Calculated properties

formula; case; theory; C-Zr separation at the saddle point (bond formed in the reaction) [Å]; Ga-F separation at the saddle point (bond formed in the reaction) [Å]; gallium-carbon distance in the transition-state geometry, for the bond that breaks [Å]; fluorine-zirconium distance in the transition-state geometry, for the bond that breaks [Å]; lower bound for the TS imaginary mode (magnitude) [1/cm]
β-ZrF4(-111); ligand transfer F* + Ga(CH3)3 → CH3* + GaF(CH3)2, which hands CH3 to a top Zr atom (originally bonded to 6 F), 1.80 nm² cell; r²SCAN+rVV10; 2.27; 1.91; 2.83; 2.09; 47